Task: estimate the r2SCAN result for Cu transport along the Σ11 (113)/[1-10] symmetric tilt grain boundary in face-centred cubic Rh (remark: this method missed its lab check).
Answer: migration barrier of the pair of substitutional Cu and a vacancy on Rh sites (along [1-10]) 0.89 eV, migration barrier of the pair of substitutional Cu and a vacancy on Rh sites (along [33-2]) 1.56 eV, migration barrier of the Cu interstitial or interstitialcy (along [1-10]) 1.80 eV and migration barrier of the Cu interstitial or interstitialcy (along [33-2]) 1.80 eV